{"formula": "hexagonal ZnO(11-20)/rhombohedral RbLaO2(10-14)", "xc": "r2SCAN+rVV10", "work of separation [J/m²]": 1.53, "shortest distance across [Å]": 2.00, "interface dipole [eV]": 3.23}
{"formula": "hexagonal GaS(0001)/orthorhombic SiSe2(010) stack", "xc": "r2SCAN+rVV10 with HSE06 band edges", "valence offset (film less substrate) [eV]": 0.264, "conduction offset (film less substrate) [eV]": -0.115}
{"formula": "cubic AlP(111)A/cubic GaP(111)B, lattice match 3", "xc": "r2SCAN+rVV10", "work of separation [J/m²]": 3.03, "shortest distance across [Å]": 2.35, "interface dipole [eV]": -0.628}
{"formula": "F-43m CdTe(110) on R-3 CaPtF6(01-12)", "xc": "r2SCAN+rVV10", "work of separation [J/m²]": 0.181, "shortest distance across [Å]": 2.47, "interface dipole [eV]": -0.223}
{"formula": "rock-salt LiF(100)/cubic SrSe(100) stack", "xc": "r2SCAN+rVV10 with HSE06 band edges", "valence offset (film less substrate) [eV]": -5.04, "conduction offset (film less substrate) [eV]": 3.87}
{"formula": "rhombohedral PdCoO2(0001)/antifluorite K2Te(111)", "xc": "r2SCAN+rVV10", "remark": "this method failed a lab check: work of separation", "work of separation [J/m²]": 1.43}
{"formula": "GaN–In0.1875Al0.4375Ga0.375N heterointerface, coherently strained to (0001)-oriented GaN", "xc": "HSE06 + SOC", "remark": "this method failed a lab check: barrier for holes", "hole barrier from the first layer into the second [eV]": 0.0762}
{"formula": "P63/mmc MoTe2(0001) on R-3m RbHoSe2(0001)", "xc": "r2SCAN+rVV10", "work of separation [J/m²]": 0.257, "shortest distance across [Å]": 3.61, "interface dipole [eV]": 2.42}